First-principles data

Q: What does LDA give for an antiparallel bilayer of ZrS2 on H-MoTe2 sliding from AbA BaC to AbA CbA stacking (sites lettered from the bottom, anions in capitals, strained to a common lattice) (remark: not checked against measurements; rough, as the gap is nearly or fully closed; the LDA lacks long-range dispersion)?
A: The interlayer binding energy (in AbA CbA stacking) is 16.66 meV/Å².

Q: What does r²SCAN+rVV10 give for the reaction O-H* + MgCp2 → O-Mg(C5H5)* + CpH (first ligand exchange) on (0001)-oriented α-Al$_{2}$O$_{3}$ with a hydroxylated surface, 15.3 bridge-bonded OH per nm² (1.37 nm² cell)?
A: The formed Mg-O bond length in the final state (FS) is 2.02 Å.

Q: What does RPBE//PBE0-D3(BJ) give for the gas-phase reaction Hdmap → CH3C(CH2)OH + HN(CH3)2 (Hdmap: 1-dimethylamino-2-propanol) (remark: not checked against measurements)?
A: The ΔH_298K of reaction is 16.1 kJ/mol.

Task: estimate the rev-vdW-DF2 result for the reaction Co(CO)3(NO)* → Co(CO)3* + NO* on Si-terminated CoSi2(111) precovered with 16.1 Si per nm² (1.12 nm² cell) (remark: this method puts whole depositions too far uphill).
Answer: ΔE$_{rxn}$ (species adsorbed separately) 0.36 eV